Computed values

amorphous TiO2 with 4.1 OH per nm², reaction [C2H3O2]* + MoO2Cl2 → Cl* + [C2H3O2]MoO2Cl* at a full inhibitor layer of acetic acid (bound by AcOH + OH* → C2H3O2* + H2O; 4.1 per nm²), less one molecule per cell,, 1.46 nm² cell, gas at 10 Pa | transition-state theory on HSE06-D3(BJ)//r2SCAN+rVV10 (remark: not checked against measurements; from a constrained structure, not a true saddle; one patch of a glass that a learned potential made; the product can fall back, so it assumes a further step that takes 1 s; with estimated vibrations) | lg(r_net / s⁻¹) per site, competing pathways excluded, T = 250 °C: -8.2 | lg(r_net / s⁻¹) per site, competing pathways excluded, T = 400 °C: -9.5 | lg(r_net / s⁻¹) per site, competing pathways excluded, T = 550 °C: -10.3
gas-phase abstraction Ru(C2H5)Cp(CO)2 + H → Ru(CH3CH)Cp(CO)2 + H2 | transition-state theory with Eckart tunneling on PBE0-D3(BJ)//ωB97X-D3(BJ) (remark: not checked against measurements) | log10 of the high-pressure-limit rate constant (cm³ molecule⁻¹ s⁻¹) at 100 °C: -11.4 | log10 of the high-pressure-limit rate constant (cm³ molecule⁻¹ s⁻¹) at 200 °C: -11.2 | log10 of the high-pressure-limit rate constant (cm³ molecule⁻¹ s⁻¹) at 300 °C: -11.1 | log10 of the high-pressure-limit rate constant (cm³ molecule⁻¹ s⁻¹) at 400 °C: -11.0
gas-phase reaction Bi(OEt)3 → BiH(OEt)2 + MeCHO | ωB97M(2)//PBE0-D3(BJ) (remark: not checked against measurements) | reaction enthalpy ΔHr at T = 298 K: 107.9 kJ mol⁻¹
amorphous InZnO_x (In/Zn = 1/3), Zn atom (bonded to 4 O at 1.95 to 2.02 Å) (the lower in coupling of 2 such), defect-free, quenched sample 2 | r2SCAN (remark: such values missed their lab check; a learned potential made the glass) | ⁶⁷Zn quadrupole coupling constant (C_Q): -14.6 MHz | asymmetry parameter of the nuclear quadrupole interaction: 0.82
a-InGaZnO4, Zn atom (bonded to 4 O; 2.78 Å from the defect) at an O vacancy holding two H (charge +2; as one H on metal and a hydroxyl; the missing O was bonded to 1 In, 1 Ga and 1 Zn; nearest metals Zn at 1.9 Å, Ga at 2.0 Å, In at 2.5 Å, Ga at 2.7 Å and Ga at 3.1 Å) | r2SCAN (remark: not checked against measurements; a learned potential made the glass; without the cell's charged background, about 0.2 eV higher per unit of positive charge; with the core hole its sign may differ) | Zn 1s binding energy shift without final-state effects, relative to the Zn average in the defect-free film: 0.15 eV | initial-state ΔBE(Zn 1s) vs. the same atom without the defect: 0.31 eV
monoclinic hafnia (P2_1/c), Al–N defect pair (Al_Hf–N_O), charge -1, spin 1/2, on the O site with 3 Hf at a mean 2.08 Å, about C1 symmetry, nucleus: Hf with 6 O at 2.03 to 2.28 Å and 1 N at 2.17 Å, 2.17 Å from the atom with the most spin | PBEsol on HSE06 geometries (remark: this charge is never the stable one; the isotropic part lacks core polarization) | ¹⁷⁷Hf isotropic hyperfine parameter a_iso: -24.4 MHz | ¹⁷⁷Hf anisotropic hyperfine parameter b (A∥ = a + 2b): 1.04 MHz
the aqueous cleavage of the Si-O bond of Si(NHSiH3)(OSiH3)(OH)-OSiH3 (a cluster model of silicon oxynitride) by H3PO4, 3 further explicit waters, etchant at 1 mol/L, associative path | ωB97M-V/C-PCM//B3LYP-D4 (remark: this method missed its lab check) | Gibbs free energy of the reactant complex relative to the separated reactants at 25 °C: 34.7 kJ mol⁻¹ | ΔG(INT1, adduct) at 25 °C relative to separated reactants: 2.8 kJ mol⁻¹ | ΔG of the second intermediate vs. separated reactants (adduct, 25 °C): 61.9 kJ mol⁻¹ | free energy at 25 °C of the third activated complex (cleavage of the Si-O bond) with the separated reactants taken as zero: 68.7 kJ mol⁻¹ | ΔG(separated reactants → product complex) at 25 °C: 28.6 kJ mol⁻¹
monoclinic (P21/c) HfO2 with Ca on 3.12% of the cation sites, compensating vacancies on 1.56% of the O sites and uncompensated vacancies on 1.56% of the O sites, stress-free, one quasi-random Hf31CaO62 cell | r2SCAN+rVV10 | lattice parameter β of the monoclinic cell: 99.2 degrees | volume per cation: 34.36 Å³
gaseous Cu(OEt), name: ethoxocopper | binary-encounter-Bethe (BEB) theory on Hartree-Fock orbitals with an ωB97M-V threshold (remark: not checked against measurements; Hartree-Fock's electronic state may differ from DFT's) | total electron-impact ionization cross section at 70 eV: 9.90 Å² | total electron-impact ionization cross section at 100 eV: 10.2 Å² | total electron-impact ionization cross section at 200 eV: 9.03 Å² | total electron-impact ionization cross section at 500 eV: 5.95 Å² | total electron-impact ionization cross section at 1000 eV: 3.81 Å²
Si substituting for Ru at the Σ5 (210)[001] symmetric tilt grain boundary in CsCl-type RuAl, 0.84 solute atoms per nm² | PBEsol + Landauer transport (remark: the same calculation in r2SCAN missed its lab check on pure metals' clean boundaries; may not be converged) | solute-induced increase in specific grain boundary resistance: 0.51 fΩ m² | AR: 2.21 fΩ m² | mean reflection coefficient for electrons: 74.7 % | specific Landauer conductance (per unit area): 0.3386 ×10¹⁵ S/m²
gas-phase reaction WF6 + SiH3OSiOSiH3 → W(SiF(OSiH3)2)F5, second reactant: a molecular model of a twofold Si, which is a silylene; surface modeled: silica | ωB97X-D3(BJ) | activation entropy at 298 K and 1 bar relative to the separated reactants on the singlet surface: -177.6 J/(mol K) | ZPE correction to the singlet barrier height measured from the isolated reactants: 5.6 kJ mol⁻¹
polar orthorhombic (Pca21) ZrO2 with Ti on 6.25% of the cation sites, (001) film at -1% biaxial strain, one quasi-random Zr30Ti2O64 cell, single domain, axis 1 the long one and 3 along the polarization as counted from fluorite | r2SCAN (remark: not checked against measurements) | elastic constant C44: 85 GPa | elastic constant C55: 80 GPa | elastic constant C66: 126 GPa